[RPBE//rev-vdW-DF2] elementary step CCHC(C)CHCHCC* + * → CCHCCHCHCC* + C* on Ru(0001) (remark: not checked against measurements): ΔE of reaction with adsorbates at infinite separation = -0.11 eV